formula; space group; method; result
Zr2Se3S3; Pm; r2SCAN+rVV10; bulk modulus 38 GPa
In3Sr4; #148; DFT-r2SCAN; formation energy per atom -0.5 eV atom⁻¹
(10-10)-oriented MgBa3Si8 surface; #155; DFT-r2SCAN; E_surf 0.6 J m⁻²
NaKTe; #62; r2SCAN's bands fitted to HSE06's (with spin-orbit coupling); E_CBM − E_VBM of the bands used (HSE06+SOC) 2.59 eV